[PET-OMAD-S+D3(BJ) (machine-learned potential)] tetragonal In4GeSb2Te (I-42m, No. 121): formation energy per atom = -0.01 eV atom⁻¹
[r2SCAN] monoclinic Pd2Sr2TeSeO12 (C2, No. 5): formation energy per atom = -1.41 eV atom⁻¹
[HISS] tetragonal MnTbSb2 (P4/nmm, No. 129): DOS within ~0.2 eV of EF = 0.310 states/eV per atom, spin polarization near the Fermi level = 30.76 %, maximum atom-resolved spin moment = 6.178 Bohr magnetons
[MACE-MPA-0 (machine-learned potential)] monoclinic MgSnPbTe3 (C2/m, No. 12), C2-ordered, unlike-pair fraction 57% (remark: doubtful: a label or description may not fit the structure that was computed): configurational energy (Imm2 ordering taken as zero) = -5.316 meV/atom
[PBEsol] CdZn5S4Te2 (R3): elastic constant C13 = 38.77 GPa, elastic constant C33 = 120.5 GPa, elastic constant C44 = 21.59 GPa, Poisson's ratio (Voigt–Reuss–Hill average) = 0.318, polycrystalline P-wave velocity = 4.469 km/s, transverse sound velocity vt of the polycrystalline aggregate = 2.310 km/s
[r2SCAN] Tl2NbO3F (I4mm), -1% uniaxial strain along [100] (remark: doubtful): shortest Nb–X distance (X in the first shell) = 1.822 angstrom
[HSE12s] CsKMgPb (Ama2): calculated minimum direct energy gap = 0.402 eV
[PBEsol] tetragonal Ru4VGe3 (I4/mmm, No. 139): unit-cell edge length a = 4.225 angstrom, lattice parameter c = 12.00 angstrom, D_calc = 10.44 g/cm³, mean nearest-neighbor separation = 2.576 angstrom
[PBEsol] orthorhombic TiNb2N3 (Immm, No. 71), -3% isotropic strain within the (100) plane: volume = 9.8 Å3/atom
[HSE06] orthorhombic ordered Ga0.5Al0.5P0.5As0.5 (Pmm2, No. 25), at 1.5 gigapascals: calculated minimum direct energy gap = 2.146 eV
[r2SCAN] VGaF3 (Pm-3m): maximum atom-resolved spin moment = 2.377 Bohr magnetons
[HSE06] hexagonal ZnLaSi (P-6m2, No. 187): DOS within ~0.2 eV of EF = 0.513 states/eV per atom, avg. Fermi velocity vF = 4.559 10⁵ m/s